DFT results

Formula & System & Functional & Remark & Result \\
\hline
substitutional Hf on the Ni site in amorphous Ni$_{50}$Ta$_{50}$ & arithmetic mean over sites & RPBE on r2SCAN geometries & not checked against measurements; a learned potential made the glass; some hops differ from the host atom's; only 2 sites gave a value; sites were chosen for an easy hop of the host's atom & energy gained on bringing a Ni vacancy from far away to a neighbouring site 0.29 eV \\
substitutional Ge on the Ni site in amorphous Ni$_{50}$Ta$_{50}$ & arithmetic mean over sites & RPBE on r2SCAN geometries & not checked against measurements; a learned potential made the glass; only 2 sites gave a value; sites were chosen for an easy hop of the host's atom & energy gained on bringing a Ni vacancy from far away to a neighbouring site 0.12 eV; vacancy-mediated migration barrier into an adjacent Ni vacancy 1.13 eV \\
substitutional Pt on the Ni site in amorphous Ni$_{50}$Zr$_{50}$ & arithmetic mean over sites & PBEsol on r2SCAN geometries & not checked against measurements; a learned potential made the glass; only 2 sites gave a value; sites were chosen for an easy hop of the host's atom & energy gained on bringing a Ni vacancy from far away to a neighbouring site 0.05 eV; vacancy-mediated migration barrier into an adjacent Ni vacancy 0.32 eV \\
V on Ni's site in amorphous Ni50Zr50 & mean over sites & RPBE on r2SCAN geometries & not checked against measurements; a learned potential made the glass; only 1 site gave a value; sites were chosen for an easy hop of the host's atom & energy gained on bringing a Ni vacancy from far away to a neighbouring site -0.20 eV; vacancy-mediated migration barrier into an adjacent Ni vacancy 0.44 eV \\